Computed values

Compound & System & Method & Remark & 0/-2 trap level above the Si$_{0.75}$Ge$_{0.25}$ valence band edge [eV] & E$_{c}$ − E(0/-2), Si$_{0.75}$Ge$_{0.25}$ [eV] & (0/-2) charge transition level above the VBM of amorphous SiO$_{2}$ [eV] & CTL (0/-2) depth below the a-SiO$_{2}$ CBM [eV] \\
\hline
Si vacancy near the interface between SiO$_{2}$ and relaxed Si$_{0.75}$Ge$_{0.25}$(001) & 3.8 Å from interface 1 on the Si$_{0.75}$Ge$_{0.25}$ side, at a site with 1 Ge and 3 Si nearest neighbours & HSE06 & one site in one model; one charge is only metastable; includes a wider rearrangement of the stack; the carrier is trapped on other atoms nearby; its rebonding leaves an atom further out short of a bond; the defect moves or rebonds away from this site; this method missed its lab check & 1.16 & -0.15 & 5.32 & 2.15 \\